Relaxed structures from a DFT study of CH3Cl adsorbed on Al/Ru-terminated RuAl(110)

They can include metastable forms and reference structures, such as a clean host or a free molecule. Learned potentials proposed many of the starting structures, and made any amorphous part.

A slab (Al32CClH3Ru32), relaxed in rev-vdW-DF2 with the first 32 atoms held:
69
Lattice="10.3674 0 0 -3.4558 9.7744 0 0 0 25" pbc="T T F"
Ru 0.864 1.222 6
Al 3.456 1.222 6
Ru 6.048 1.222 6
Al 8.639 1.222 6
Al 0 3.665 6
Ru 2.592 3.665 6
Al 5.184 3.665 6
Ru 7.776 3.665 6
Ru -0.864 6.109 6
Al 1.728 6.109 6
Ru 4.32 6.109 6
Al 6.912 6.109 6
Al -1.728 8.553 6
Ru 0.864 8.553 6
Al 3.456 8.553 6
Ru 6.048 8.553 6
Al 0 0 8.116
Ru 2.592 0 8.116
Al 5.184 0 8.116
Ru 7.776 0 8.116
Ru -0.864 2.444 8.116
Al 1.728 2.444 8.116
Ru 4.32 2.444 8.116
Al 6.912 2.444 8.116
Al -1.728 4.887 8.116
Ru 0.864 4.887 8.116
Al 3.456 4.887 8.116
Ru 6.048 4.887 8.116
Ru -2.592 7.331 8.116
Al 0 7.331 8.116
Ru 2.592 7.331 8.116
Al 5.184 7.331 8.116
Ru 0.851 1.227 10.208
Al 3.446 1.215 10.21
Ru 6.04 1.228 10.209
Al 8.631 1.21 10.21
Al 0.012 3.683 10.241
Ru 2.591 3.665 10.212
Al 5.187 3.677 10.211
Ru 7.784 3.655 10.208
Ru -0.864 6.108 10.211
Al 1.715 6.09 10.237
Ru 4.311 6.12 10.207
Al 6.908 6.098 10.211
Ru 0.877 8.549 10.207
Ru 6.056 8.547 10.209
Al -1.719 8.559 10.211
Al 3.465 8.566 10.21
Ru 2.594 0.002 12.312
Al 5.182 0.006 12.335
Ru 7.778 0.002 12.316
Al 1.723 2.442 12.322
Ru 4.318 2.443 12.289
Al 6.903 2.446 12.337
Ru 9.486 2.417 12.291
Al 3.459 4.89 12.317
Ru 6.048 4.888 12.312
Al 8.638 4.881 12.322
Ru -2.591 7.328 12.29
Al 0 7.335 12.311
Al 5.191 7.331 12.336
Ru 2.61 7.353 12.286
Al -3.449 9.765 12.337
Ru 0.865 4.892 12.429
Cl 0.836 4.783 14.915
H 2.422 6.542 15.172
H 0.733 7.091 15.506
C 1.476 6.305 15.675
H 1.616 6.095 16.74

A slab (Al32CClH3Ru32), relaxed in rev-vdW-DF2 with the first 32 atoms held:
69
Lattice="10.3674 0 0 -3.4558 9.7744 0 0 0 25" pbc="T T F"
Ru 0.864 1.222 6
Al 3.456 1.222 6
Ru 6.048 1.222 6
Al 8.639 1.222 6
Al 0 3.665 6
Ru 2.592 3.665 6
Al 5.184 3.665 6
Ru 7.776 3.665 6
Ru -0.864 6.109 6
Al 1.728 6.109 6
Ru 4.32 6.109 6
Al 6.912 6.109 6
Al -1.728 8.553 6
Ru 0.864 8.553 6
Al 3.456 8.553 6
Ru 6.048 8.553 6
Al 0 0 8.116
Ru 2.592 0 8.116
Al 5.184 0 8.116
Ru 7.776 0 8.116
Ru -0.864 2.444 8.116
Al 1.728 2.444 8.116
Ru 4.32 2.444 8.116
Al 6.912 2.444 8.116
Al -1.728 4.887 8.116
Ru 0.864 4.887 8.116
Al 3.456 4.887 8.116
Ru 6.048 4.887 8.116
Ru -2.592 7.331 8.116
Al 0 7.331 8.116
Ru 2.592 7.331 8.116
Al 5.184 7.331 8.116
Ru 0.863 1.221 10.211
Al 3.459 1.233 10.211
Ru 6.057 1.211 10.208
Al 8.652 1.239 10.241
Al -0.014 3.646 10.237
Ru 2.583 3.677 10.207
Al 5.181 3.654 10.21
Ru 7.776 3.664 10.212
Ru -0.851 6.105 10.207
Al 1.737 6.123 10.21
Ru 4.328 6.104 10.209
Al 6.921 6.116 10.211
Al -1.737 8.546 10.211
Al 3.448 8.541 10.21
Ru 0.856 8.559 10.209
Ru 6.035 8.557 10.208
Ru 2.588 0 12.29
Al 5.173 0.004 12.337
Al 1.732 2.445 12.311
Ru 4.321 2.446 12.312
Al 6.911 2.439 12.322
Al -1.727 4.891 12.317
Ru 0.879 4.912 12.286
Al 3.462 4.888 12.335
Ru 6.047 4.886 12.289
Ru -2.591 7.332 12.312
Al -0.003 7.338 12.336
Ru 2.593 7.334 12.316
Al 5.189 7.323 12.337
Ru 4.3 9.749 12.291
Al 6.906 9.771 12.322
Ru -0.86 2.446 12.429
Cl 9.414 2.378 14.915
H 0.13 4.483 15.185
H 1.244 3.095 15.502
C 0.246 3.51 15.679
H 0.004 3.557 16.746

A slab (Al32CClH3Ru32), relaxed in rev-vdW-DF2 with the first 32 atoms held:
69
Lattice="10.3674 0 0 -3.4558 9.7744 0 0 0 25" pbc="T T F"
Ru 0.864 1.222 6
Al 3.456 1.222 6
Ru 6.048 1.222 6
Al 8.639 1.222 6
Al 0 3.665 6
Ru 2.592 3.665 6
Al 5.184 3.665 6
Ru 7.776 3.665 6
Ru -0.864 6.109 6
Al 1.728 6.109 6
Ru 4.32 6.109 6
Al 6.912 6.109 6
Al -1.728 8.553 6
Ru 0.864 8.553 6
Al 3.456 8.553 6
Ru 6.048 8.553 6
Al 0 0 8.116
Ru 2.592 0 8.116
Al 5.184 0 8.116
Ru 7.776 0 8.116
Ru -0.864 2.444 8.116
Al 1.728 2.444 8.116
Ru 4.32 2.444 8.116
Al 6.912 2.444 8.116
Al -1.728 4.887 8.116
Ru 0.864 4.887 8.116
Al 3.456 4.887 8.116
Ru 6.048 4.887 8.116
Ru -2.592 7.331 8.116
Al 0 7.331 8.116
Ru 2.592 7.331 8.116
Al 5.184 7.331 8.116
Ru 0.856 1.233 10.207
Al 3.453 1.211 10.211
Ru 6.048 1.22 10.211
Al 8.626 1.203 10.237
Al 0.01 3.679 10.21
Ru 2.6 3.66 10.209
Al 5.193 3.672 10.211
Ru 7.789 3.661 10.207
Ru -0.872 6.115 10.209
Al 1.719 6.097 10.21
Ru 4.307 6.114 10.208
Al 6.902 6.102 10.21
Ru 0.872 8.542 10.208
Al -1.725 8.564 10.211
Al 3.468 8.571 10.241
Ru 6.046 8.553 10.212
Al 0.004 0.002 12.316
Ru 2.593 0.001 12.312
Al 1.736 2.444 12.336
Ru 4.321 2.44 12.29
Al 6.912 2.448 12.311
Ru -0.845 2.465 12.286
Al -1.729 4.893 12.335
Ru 0.867 4.89 12.316
Al 3.463 4.878 12.337
Ru 6.05 4.889 12.312
Al -0.009 7.334 12.337
Ru 2.574 7.304 12.291
Al 5.179 7.329 12.322
Ru 7.774 7.329 12.289
Al 1.727 9.768 12.322
Ru 7.777 0.005 12.429
Cl 4.288 9.672 14.916
H 9.413 1.576 15.19
H 7.748 2.212 15.492
C 8.447 1.389 15.677
H 8.559 1.179 16.746

A slab (Al32CClH3Ru32), relaxed in rev-vdW-DF2 with the first 32 atoms held:
69
Lattice="10.3674 0 0 -3.4558 9.7744 0 0 0 25" pbc="T T F"
Ru 0.864 1.222 6
Al 3.456 1.222 6
Ru 6.048 1.222 6
Al 8.639 1.222 6
Al 0 3.665 6
Ru 2.592 3.665 6
Al 5.184 3.665 6
Ru 7.776 3.665 6
Ru -0.864 6.109 6
Al 1.728 6.109 6
Ru 4.32 6.109 6
Al 6.912 6.109 6
Al -1.728 8.553 6
Ru 0.864 8.553 6
Al 3.456 8.553 6
Ru 6.048 8.553 6
Al 0 0 8.116
Ru 2.592 0 8.116
Al 5.184 0 8.116
Ru 7.776 0 8.116
Ru -0.864 2.444 8.116
Al 1.728 2.444 8.116
Ru 4.32 2.444 8.116
Al 6.912 2.444 8.116
Al -1.728 4.887 8.116
Ru 0.864 4.887 8.116
Al 3.456 4.887 8.116
Ru 6.048 4.887 8.116
Ru -2.592 7.331 8.116
Al 0 7.331 8.116
Ru 2.592 7.331 8.116
Al 5.184 7.331 8.116
Ru 0.855 1.232 10.208
Al 3.453 1.212 10.211
Ru 6.049 1.222 10.211
Al 8.627 1.205 10.241
Al 0.008 3.677 10.21
Ru 2.599 3.66 10.209
Al 5.192 3.672 10.211
Ru 7.788 3.662 10.208
Ru -0.872 6.114 10.209
Al 1.719 6.096 10.21
Ru 4.307 6.113 10.207
Al 6.902 6.103 10.211
Ru 0.872 8.542 10.207
Al -1.725 8.563 10.21
Al 3.469 8.571 10.237
Ru 6.047 8.554 10.212
Al 0 0.005 12.322
Al 5.18 -0.001 12.311
Al 1.739 2.44 12.337
Ru 4.323 2.444 12.291
Al 6.917 2.446 12.322
Ru -0.844 2.469 12.292
Ru 0.862 4.884 12.315
Al 3.458 4.88 12.336
Ru 6.047 4.886 12.312
Al 8.634 4.894 12.337
Ru -2.591 7.332 12.289
Al -0.006 7.33 12.335
Ru 2.578 7.307 12.287
Al 5.183 7.326 12.317
Ru -0.865 9.772 12.312
Ru 4.315 9.771 12.428
Cl 7.866 0.057 14.913
H 3.299 7.74 15.165
H 2.205 9.139 15.498
C 3.198 8.71 15.669
H 3.44 8.649 16.735

A slab (Al32CClH3Ru32), relaxed in rev-vdW-DF2 with the first 32 atoms held:
69
Lattice="10.3674 0 0 -3.4558 9.7744 0 0 0 25" pbc="T T F"
Ru 0.864 1.222 6
Al 3.456 1.222 6
Ru 6.048 1.222 6
Al 8.639 1.222 6
Al 0 3.665 6
Ru 2.592 3.665 6
Al 5.184 3.665 6
Ru 7.776 3.665 6
Ru -0.864 6.109 6
Al 1.728 6.109 6
Ru 4.32 6.109 6
Al 6.912 6.109 6
Al -1.728 8.553 6
Ru 0.864 8.553 6
Al 3.456 8.553 6
Ru 6.048 8.553 6
Al 0 0 8.116
Ru 2.592 0 8.116
Al 5.184 0 8.116
Ru 7.776 0 8.116
Ru -0.864 2.444 8.116
Al 1.728 2.444 8.116
Ru 4.32 2.444 8.116
Al 6.912 2.444 8.116
Al -1.728 4.887 8.116
Ru 0.864 4.887 8.116
Al 3.456 4.887 8.116
Ru 6.048 4.887 8.116
Ru -2.592 7.331 8.116
Al 0 7.331 8.116
Ru 2.592 7.331 8.116
Al 5.184 7.331 8.116
Ru 0.851 1.226 10.207
Al 3.447 1.215 10.211
Ru 6.039 1.227 10.209
Al 8.63 1.208 10.209
Al 0.014 3.685 10.237
Ru 2.592 3.667 10.211
Al 5.187 3.676 10.211
Ru 7.784 3.654 10.207
Ru -0.863 6.109 10.212
Al 1.716 6.091 10.241
Ru 4.312 6.12 10.208
Al 6.909 6.098 10.211
Ru 0.877 8.547 10.208
Ru 6.056 8.546 10.209
Al -1.718 8.559 10.211
Al 3.465 8.564 10.21
Al 5.177 0.009 12.337
Al 1.728 2.439 12.312
Ru 4.318 2.446 12.29
Al 6.904 2.444 12.336
Ru 9.485 2.421 12.286
Al 3.458 4.893 12.322
Ru 6.048 4.886 12.312
Al 8.636 4.884 12.317
Ru -2.59 7.331 12.289
Al 0.005 7.333 12.322
Al 5.193 7.328 12.337
Ru 2.61 7.357 12.291
Al -3.453 9.768 12.335
Ru -0.865 9.773 12.313
Ru 4.318 9.772 12.316
Ru 0.864 4.883 12.429
Cl 0.901 4.995 14.915
H -0.736 3.287 15.195
H 0.94 2.684 15.501
C 0.225 3.494 15.682
H 0.109 3.706 16.75
